Calculations on a Zn atom (neighbours O at 2.02, 2.06, 2.09, 2.17 and 2.19 Å; H at 1.92 Å; nearest metal Ga at 2.84 Å; 1.92 Å from the defect) at interstitial H (charge 0; as H on metal; nearest metals Zn at 1.9 Å, In at 2.0 Å, Ga at 2.6 Å, In at 2.9 Å and Zn at 3.0 Å) in a-In–Ga–Zn–O with cation ratio In:Ga:Zn = 3:1:2 with LAK on r²SCAN geometries (remark: a learned potential made the glass; the structure isn't a minimum in HSE06; this form is never the stable one in HSE06) yield a Ns↑ − Ns↓ in the atom's PAW sphere of -0.008 electrons, a p-electron spin moment of the atom within its PAW sphere of -0.006 electrons and a d contribution to the atomic spin moment inside the PAW sphere of 0.058 electrons.
With r²SCAN+rVV10, we obtain for an antiparallel bilayer of H-WTe2 on H-MoTe2 sliding from AbA BaB to AbA CbC stacking (sites lettered from the bottom, anions in capitals, strained to a common lattice) (remark: not checked against measurements) a unit cell length a of 3.538 Å, a biaxial strain of the H-MoTe2 layer of 0.06 %, a biaxial strain of the H-WTe2 layer of -0.06 %, a change in the vacuum-to-vacuum electric potential difference, top minus bottom of -2.2 mV, a 2D ferroelectric polarization (half the magnitude of the out-of-plane dipole change per area on switching) of 0.010 pC/m and an interlayer E_bind for AbA BaB stacking of 22.33 meV/Å^2.
Calculations on CH3NH/Ru(10-15) with r²SCAN+rVV10//rev-vdW-DF2 (remark: the same calculation in rev-vdW-DF2 missed its lab check) yield a formation energy referenced to gas-phase CH4, NH3 and H2 of -0.40 eV.
Calculations on the gas-phase reaction Al(iPr-amd)Cl2 → Al(CH3)Cl2 + CH3CH(CH3)NC(CH3)NCHCH3 (iPr-amd: N,N'-diisopropylacetamidinate) with PBE0-D3(BJ) (remark: not checked against measurements) yield a molar reaction enthalpy at 298 K of 296.4 kJ/mol and a reaction entropy ΔS at T = 298 K and p = 1 bar of 211 J/(mol K).